Crystal, Space group, Case, Method, E_vac − E_F [eV]
(110)-oriented CsCl-type FeSi surface, -, thickness t = 5.8 Å, DFT (LDA), 5.2
(101)-oriented Sc4ZrRu5 surface, P4/mmm, thickness t = 12.5 Å, AM05, 3.0